{"compound": "monoclinic ordered Ga1.5Al0.5O3", "space_group": "Cm", "method": "GFN1-xTB (tight binding)", "mean atomic volume [Å³/atom]": 11.1}
{"compound": "Heusler Co2FeGe", "space_group": "Fm-3m", "experimental value": "saturation moment per atom 1.39 μB (at 4.2 or 5 K)", "method": "PBE", "net magnetization [Bohr magnetons per atom]": 1.40}
{"compound": "cubic AlBiO3", "system": "at 5 GPa", "method": "r²SCAN", "mean atomic volume [Å³/atom]": 10.4}
{"compound": "trigonal ordered Cd0.5Hg0.5S", "space_group": "P3m1", "system": "-0.75% biaxial strain in the (0001) plane", "method": "LDA", "strain-induced change in total energy [meV/atom]": 0.837, "⟨σ_∥⟩ (tension positive) [GPa]": -0.722}
{"compound": "tetragonal LiScO2", "space_group": "P4_12_12", "method": "rigid-ion Morse (force field)", "lowest optical-branch frequency at the BZ center (negative for an imaginary mode) [cm-1]": 45.87}
{"compound": "BaSrTi2O6", "space_group": "P4/mmm", "system": "+1.2% uniaxial strain along [100]", "method": "PBEsol", "remark": "doubtful", "harmonic mean of the directional hole effective masses [mₑ]": 1.158}
{"compound": "monoclinic ordered MgSe0.75Te0.25", "space_group": "Cm", "method": "SevenNet-0 (machine-learned potential)", "K_0 [GPa]": 41}
{"compound": "trigonal Cu2InGaO4", "space_group": "P-3m1", "method": "AM05+U", "shear modulus (VRH average) [GPa]": 41.08, "E_VRH [GPa]": 112.2, "second-order elastic constant C11 [GPa]": 183.9, "second-order elastic constant C12 [GPa]": 83.83, "second-order elastic constant C13 [GPa]": 101.6}
{"compound": "HfSnO4", "space_group": "P21/m", "method": "PET-OMat-S (machine-learned potential)", "mean atomic volume [Å³/atom]": 12.0}
{"compound": "trigonal MgCd2ZnO4", "space_group": "P3m1", "system": "-1.5% biaxial strain in the (11-20) plane", "method": "AM05", "harmonic mean of the directional hole effective masses [mₑ]": 0.339}
{"compound": "Pb3HfSn2O9", "space_group": "Cmmm", "method": "r²SCAN", "crystal density [g/cc]": 9.528, "average nearest-neighbor distance [angstrom]": 2.189, "cell length a [angstrom]": 5.781, "b [angstrom]": 17.36, "length of lattice vector c [angstrom]": 4.105, "⟨d_NN⟩ (Sn site, 6-fold coordination) [angstrom]": 2.044}
{"compound": "hexagonal Cr4GaInC2", "space_group": "P-6m2", "method": "PET-OMat-S (machine-learned potential)", "remark": "without LO-TO splitting", "maximum zone-center phonon frequency (no LO-TO splitting) [cm-1]": 647}
{"compound": "monoclinic TaNb2VO10", "space_group": "Pm", "method": "LDA", "remark": "doubtful: it includes the strain energy of another functional's geometry", "formation energy from the elements [eV atom⁻¹]": -2.89}
{"compound": "Ti2NbN3", "space_group": "Pmmm", "system": "+1.5% shear strain between [001] and [010]", "method": "PET-OMat-S (machine-learned potential)", "strain-induced change in total energy [meV/atom]": 0.686, "τ [GPa]": 1.506}
{"compound": "YScAlN3", "space_group": "C2/m", "method": "PBEsol", "remark": "doubtful: the gap is so narrow that the bands may be inverted", "harmonic mean of the directional hole effective masses [mₑ]": 0.353}
{"compound": "orthorhombic ordered Ge0.5Si0.5O2", "space_group": "Cmmm", "system": "-1% biaxial strain in the (001) plane", "method": "rigid-ion Morse (force field)", "mean atomic volume [Å³/atom]": 8.8}